When a (112̄0)-oriented HgGa₄P₄Se surface in R3m, No. 160 (7.8 Å film) is calculated with r²SCAN+SOC (remark: doubtful: it includes the strain energy of another functional's geometry), the surface energy per unit area is 0.67 J m-2. When a (100)-oriented LaPdZnGe₂ surface in I4̄m2, No. 119 (8.4 Å film) is calculated with HSE06 hybrid DFT, the work function is 3.86 eV.